compound  space group  system  theory  result
B2 WMo  -  (001) in-plane biaxial strain of -0.75%  r2SCAN meta-GGA  density of states within about 0.2 eV of the Fermi level 0.470 states/eV per atom; energy relative to the unstrained cell 3.248 meV/atom; mean in-plane stress, positive in tension -4.485 GPa
SiSn  R-3m  -  LDA (VWN)  density of states within about 0.2 eV of the Fermi level 0.226 states/eV per atom; mean Fermi velocity 4.454 10⁵ m/s
Sn2SSe2Te  P3m1  +2% biaxial (0001) strain at constant perpendicular cell length  PBEsol+D3(BJ)  density of states within about 0.2 eV of the Fermi level 0.212 states/eV per atom
TaNb2ZrN4  R3m  -  revPBE  density of states within about 0.2 eV of the Fermi level 0.429 states/eV per atom
FeCoPd2  Pmmm  -  revPBE  density of states within about 0.2 eV of the Fermi level 0.933 states/eV per atom; mean Fermi velocity 2.916 10⁵ m/s; spin polarisation near the Fermi level -70.69 %; largest spin moment on one atom 2.996 μB
TiV  P-6m2  -  rVV10  density of states within about 0.2 eV of the Fermi level 1.825 states/eV per atom; mean Fermi velocity 2.378 10⁵ m/s
L12 TaIr3  -  -  DFT (PBE)  density of states within about 0.2 eV of the Fermi level 0.364 states/eV per atom; mean Fermi velocity 6.033 10⁵ m/s; shear modulus (Hill average) 210.7 GPa; Young's modulus (Hill average) 519.7 GPa; elastic constant C11 537.1 GPa; elastic constant C12 218.8 GPa
TaNbC2  P-6m2  shear strain of +3% between the [11-20] and [1-100] directions  rev-vdW-DF2  density of states within about 0.2 eV of the Fermi level 0.811 states/eV per atom; mean Fermi velocity 3.418 10⁵ m/s
NbMoS4  P-6m2  -  DFT-LDA  density of states within about 0.2 eV of the Fermi level 0.428 states/eV per atom
CuNi3Sn2Bi  Cm  uniaxial strain ε = -1% along [001]  DFT (PBE)  density of states within about 0.2 eV of the Fermi level 0.567 states/eV per atom; energy relative to the unstrained cell 0.248 meV/atom; uniaxial stress, positive in tension -0.576 GPa
NbSnTe4  P3m1  +1.5% biaxial (0001) strain at constant perpendicular cell length  rVV10  density of states within about 0.2 eV of the Fermi level 0.862 states/eV per atom; energy relative to the unstrained cell 3.638 meV/atom; mean in-plane stress, positive in tension 1.227 GPa
Ag3Cu3SnSb  Pmm2  +2% biaxial (001) strain at constant perpendicular cell length  DFT (PBE)  density of states within about 0.2 eV of the Fermi level 0.222 states/eV per atom